{"compound": "unsupported (011) nanosheet comprising 8 cationic layers of m-Hf0.5Zr0.5O2 (P21/c)", "system": "Hf planes alternating with Zr planes, H2O coverage: 4 per 38 Å² cell on each face", "method": "r2SCAN+rVV10", "remark": "not checked against measurements; some molecules are loosely bound and turn easily; sensitive to the arrangement of H", "cation layer 7 effective coordination number (layers numbered from the higher-vacuum-level side)": 6.7, "cation layer 8 effective coordination number (layers numbered from the higher-vacuum-level side)": 6.7}
{"compound": "a free-standing (101) film of 8 cation layers cut from polar orthorhombic (Pca21) ZrO2", "system": "polar axis c, at +3% biaxial strain, with 1 × (OH⁻ added on the positive face and H⁺ added on the negative face) per 39 Å² cell", "method": "r2SCAN+rVV10", "remark": "not checked against measurements", "effective CN in cation plane 7, counted from the surface toward which the polarization points": 6.3, "effective CN in cation plane 8, counted from the surface toward which the polarization points": 4.7}
{"compound": "freestanding HfO2 membrane with (110) faces and 16 cation layers, derived from the polar oIII polymorph (Pca2_1)", "system": "polar axis ∥ c, adsorbate-free", "method": "r2SCAN+rVV10", "remark": "not checked against measurements", "effective CN in cation plane 7, numbered from the surface inward and averaged over both faces": 6.8, "effective CN in cation plane 8, numbered from the surface inward and averaged over both faces": 6.8}